DFT results

compound; space group; case; theory; remark; surface energy γ [J m⁻²]
RuRhPt₂Al₄(1 1 0) surface; P4mm; 10.9-Å-thick slab; PBEsol; -; 1.69
Zr₄NiGa(1 0 0) surface; I422; 10.0-Å-thick slab; HSE06; doubtful: it includes the strain energy of another functional's geometry; 1.93
SrH₄N₂(1 1 0) surface; I4₁/amd; 9.6-Å-thick slab; r2SCAN; -; 0.38
Sc₂Fe₃Cu(101̄0) surface; P6₃/mmc; 12.5-Å-thick slab; MACE-MPA-0 (machine-learned potential); -; 1.72